Computed values

r2SCAN+rVV10 shifted to the HSE06 gap run on monoclinic Cs4BeH6 (Cm) finished: onset of direct absorption at 1 per μm = 4.05 eV, calculated onset above band gap = 0.05 eV, onset of direct absorption at 10 per μm = 4.23 eV, direct absorption at 589 nm = 0.00 per μm, efficiency of an ideal solar cell 0.5 μm thick by direct absorption = 0.0 %
r2SCAN run on cubic Ce3CBi (Pm-3m) finished: colour CIELAB (L*) = 65, colour CIELAB (a*) = 2, colour CIELAB (b*) = -5, colour CIELAB (C*) = 5
r2SCAN run on monoclinic CoNi2Pt (Cm) finished: nearest neighbours (Co–Ni) = 2.48 Å, nearest neighbours (Ni–Ni) = 2.53 Å, nearest neighbours (Ni–Pt) = 2.56 Å
r2SCAN run on monoclinic Y4CAsSe2 (P2/m) finished: mean Bader charge (Y) = 1.81 e, mean Bader charge (C) = -2.35 e, mean Bader charge (As) = -1.92 e, mean Bader charge (Se) = -1.48 e